DFT results

r2SCAN gives Fe2Co4PdPt8Al(114) surface (P4/mmm, No. 123) (remark: on (114), O next to Al, H to Pt, at a higher saddle than the lowest, with the bond at 1.40 Å) a r2SCAN transition-state energy for H2O dissociation of -0.03 eV.